DFT results

formula & case & functional & shortest bond from adsorbate Ir to surface Si [Å] & shortest bond from adsorbate Ir to surface Ir [Å] & shortest bond from adsorbate N to surface Si [Å] & shortest bond from adsorbate C to surface Ir [Å] & shortest bond from adsorbate C to surface Si [Å] & shortest bond from adsorbate O to surface Si [Å] \\
\hline
Ir(Me-amd)(CO)2 adsorbed on Si-terminated IrSi(011) (axes b < a < c) & Me-amd: N,N'-dimethylacetamidinate & rev-vdW-DF2 & 2.52 & 2.84 & 1.82 & 1.97 & 2.39 & 1.95 \\